aluminum substituted on the hafnium site at the 180° domain wall on (010) in ferroelectric Pca2_1 HfO2 (same tetragonal distortion in both domains, no polar-layer offset, q = -1, defect at nonpolar parent coordinates (0, 0, 0), 53 Å² of DW per defect) was studied in PBEsol on r²SCAN+rVV10 geometries (remark: not checked against measurements; uncorrected for its images' field, which can attract the wall), where its defect energy offset between the two domains, magnitude equals 0.001 eV. Within r²SCAN+rVV10, substitutional Ce on the Hf site at the 90° head-to-tail (011) domain wall of orthorhombic Pca2_1 HfO2 (b–c exchange twin via (a,c,b), q = 0, defect at x = 0, y = 0, z = 0 in the non-polar parent cell, areal defect density on the wall 1/(74 Å²)) (remark: not checked against measurements) is found to have a defect energy offset between the two domains, magnitude of 0.001 eV. polar orthorhombic Pca2₁ Hf0.5Zr0.5O2 with Al on an Hf site paired with a vacant O site at the 180° domain wall on (100) (tetragonal pattern: kept, polar layers: in register, cation order: alternating planes along c, defect charge: +1, positions in nonpolar parent cell: (0, 0, 0) and (0.25, -0.25, 0.25), O site coordination: 3, wall area per defect: 51 Å²) was studied in r²SCAN+rVV10 (remark: not checked against measurements; the defect partly reverses its neighbours; the defect changes its form as the wall passes; uncorrected for its images' field, which can attract the wall), where its defect energy offset between the two domains, magnitude equals 0.457 eV. As on the N site at the 180° domain boundary on the (21-30) plane in wurtzite AlN (IDB* structure, kink-kink separation 2.5 cells, kink-mediated wall motion using the existing kinks, defect charge state q = 0, areal density 1/(82 Å²) on the wall) was studied in r²SCAN on r²SCAN+rVV10 geometries (remark: not checked against measurements), where its defect energy offset between the two domains, magnitude equals 0.000 eV. lanthanum substituted on the zirconium site at the 180° domain wall on (010) in ferroelectric Pca2_1 ZrO2 (same tetragonal distortion in both domains, no polar-layer offset, q = -1, defect at nonpolar parent coordinates (0, 0, 0), 54 Å² of DW per defect) was studied in r²SCAN on r²SCAN+rVV10 geometries (remark: not checked against measurements; uncorrected for its images' field, which can attract the wall), where its defect energy offset between the two domains, magnitude equals 0.000 eV. Within PBEsol on r²SCAN+rVV10 geometries, polar orthorhombic Pca2₁ Hf0.5Zr0.5O2 with Gd on an Hf site paired with a vacant O site at the 180° domain wall on (010) (tetragonal pattern: kept, polar layers: in register, cation order: alternating planes along c, defect charge: +1, positions in nonpolar parent cell: (0, 0, 0) and (0.25, -0.25, 0.25), O site coordination: 3, wall area per defect: 53 Å²) (remark: not checked against measurements; uncorrected for its images' field, which can attract the wall) is found to have a defect energy offset between the two domains, magnitude of 0.082 eV. Within r²SCAN on r²SCAN+rVV10 geometries, Si in place of Hf at the 180° domain wall on (100) in polar orthorhombic (Pca21) Hf0.5Zr0.5O2 (with the tetragonal pattern reversed and the polar layers in register, cations ordered in planes that alternate along c, charge 0, defect at (0, 0, 0) of the non-polar parent's cell, one defect per 51 Å² of wall) (remark: not checked against measurements; the defect partly reverses its neighbours) is found to have a defect energy offset between the two domains, magnitude of 0.018 eV. Within LDA on r²SCAN+rVV10 geometries, an O-site vacancy at the (010)-plane 180° domain wall in Pca2₁ orthorhombic Hf0.5Zr0.5O2 (with the tetragonal pattern kept and the polar layers in register, cations ordered in planes that alternate along c, at +1% biaxial strain across the polar axis, charge +2, defect at (0.25, 0.75, 0.25) of the non-polar parent's cell, 3-fold O site, one defect per 53 Å² of wall) (remark: not checked against measurements; the periodic cell distorts the wall's potential step; uncorrected for its images' field, which can attract the wall) is found to have a defect energy offset between the two domains, magnitude of 0.004 eV. Within LDA on r²SCAN+rVV10 geometries, gadolinium substituted on the hafnium site at the 180° domain wall on (100) in ferroelectric Pca2_1 HfO2 (same tetragonal distortion in both domains, no polar-layer offset, q = -1, defect at nonpolar parent coordinates (0.5, 0, 0.5), 51 Å² of DW per defect) (remark: not checked against measurements; uncorrected for its images' field, which can attract the wall) is found to have a defect energy offset between the two domains, magnitude of 0.001 eV. an interstitial O at the 180° domain wall on (010) in polar orthorhombic (Pca21) HfO2 (Pbca-like wall, tetragonal mode reversed, polar layers in registry, charge state -2, defect at (0, 0, 0.5) in the nonpolar parent cell, one defect per 53 Å² of wall) was studied in PBEsol on r²SCAN+rVV10 geometries (remark: not checked against measurements; the defect partly reverses its neighbours; the defect changes its form as the wall passes; uncorrected for its images' field, which can attract the wall), where its defect energy offset between the two domains, magnitude equals 0.000 eV. Within LDA on r²SCAN+rVV10 geometries, Y in place of Zr paired with a vacancy of O at the 180° domain wall on (010) in polar orthorhombic (Pca21) ZrO2 (with the tetragonal pattern kept and the polar layers in register, charge +1, defect at (0, 0, 0) and (0.25, -0.25, 0.25) of the non-polar parent's cell, 3-fold O site, one defect per 54 Å² of wall) (remark: not checked against measurements; the defect's form is only metastable; uncorrected for its images' field, which can attract the wall) is found to have a defect energy offset between the two domains, magnitude of 0.091 eV. La in place of Hf at the 180° domain wall on (010) in polar orthorhombic (Pca21) Hf0.5Zr0.5O2 (with the tetragonal pattern kept and the polar layers in register, cations ordered in planes that alternate along c, charge -1, defect at (0, 0, 0) of the non-polar parent's cell, one defect per 53 Å² of wall) was studied in LDA on r²SCAN+rVV10 geometries (remark: not checked against measurements; uncorrected for its images' field, which can attract the wall), where its defect energy offset between the two domains, magnitude equals 0.000 eV.